According to optB88-vdW//rev-vdW-DF2, the reaction CH3C(C)CHC(C)CH3* → CH3C(C)CH* + CH3CC* on Ru(0001) precovered with 9.8 O per nm² (1.02 nm² cell) (remark: not checked against measurements) has a ΔEr (each adsorbed species calculated separately) of 1.33 eV.

According to RPBE//rev-vdW-DF2, the loss of one H atom from adsorbed BH3 to the Mo(110) surface, leaving BH2* and H*, at a fluorine precoverage of 7.1 atoms per nm² (A = 1.12 nm²) (remark: not checked against measurements; the layer rearranges into a higher form than its reference, and a lower one may exist) has a ΔEr (each adsorbed species calculated separately) of 0.04 eV.

According to optB88-vdW//r2SCAN+rVV10, the reaction O-H* + Ru(tmm)(CO)3 → O-Ru(CO)3(tmm·H)* (Ru(tmm)(CO)3 = tricarbonyl(trimethylenemethane)ruthenium) at a full inhibitor layer of CF3COOH (bound by CF3COOH + OH* → C2O2F3* + H2O; 3.4 per nm²) on amorphous SiO2 with 4.1 OH/nm² (supercell area of 1.45 nm²) (remark: not checked against measurements; one patch of a glass that a learned potential made; the slab has a lower form) has a ΔE, separated reactants → adsorbed products of 0.72 eV.

At the r2SCAN+rVV10//rev-vdW-DF2 level, Ta(NH)F3(ads) → TaF3(ads) + NH(ads) on ε-TaN(10-11) (N termination) (remark: this method puts whole depositions too far uphill) shows a ΔEr (each adsorbed species calculated separately) of 0.14 eV.

At the RPBE//r2SCAN+rVV10 level, the reaction O-H* + Hf(NMe2)4 → O-Hf(NMe2)3* + HNMe2 (first ligand exchange) on Si0.5Ge0.5(100), with OH on each dimer's Si and H on its Ge, on alternate sides of the row (surface supercell of 1.22 nm²) (remark: not checked against measurements; one random arrangement of the alloy) shows a reaction energy with both reactants and products at infinite separation of -0.77 eV, a ΔE_rxn from the separated reactants to the adsorbed products, prior to desorption of -0.56 eV and a desorption energy of the gaseous product of -0.21 eV.